Calculated properties

ordered Na0.5K0.5H (R3m, #160) by RPA@r²SCAN -> energy of formation -0.22 eV per atom
ZrSn3TeSe7 (Pm, #6) by HSE06 (remark: doubtful: it includes the strain energy of another functional's geometry) -> energy of formation -0.54 eV per atom
Ti4CuGaN2 (P-6m2, #187) by optPBE-vdW -> energy of formation -1.11 eV per atom
SrHgCu2As2 (P-3m1) by PBEsol -> energy of formation -0.32 eV per atom
Ba2CaAl2As4 (C2/m) by OFR2 -> energy of formation -1.07 eV per atom
LuVS4 (C2/c) by BEEF-vdW (remark: doubtful: it includes the strain energy of another functional's geometry) -> energy of formation -1.15 eV per atom
HgMg3Se4 (P-43m) by PBEsol -> energy of formation -0.95 eV per atom
Mn2FeCoAs8 (C2/m, #12) by MACE-MPA-0 (machine-learned potential) -> energy of formation -0.26 eV per atom